- Br₂Cl₂Cs₂Pt (Pmm2, #25): DD-r2SCANH calculated energy band gap 5.39 eV